Simulation summary

We ran DFT-PBEsol on a-Ti48Al12C40 (melt-quench model) (remark: some light atoms bonded to each other; a learned potential made the glass) and found that its shortest Al–Al distance is 2.50 Å, its closest Al···C contact is 1.92 Å, its closest Al···Ti contact is 2.47 Å, its shortest C–C distance is 1.39 Å, its closest C···Ti contact is 1.95 Å and its shortest Ti–Ti distance is 2.49 Å.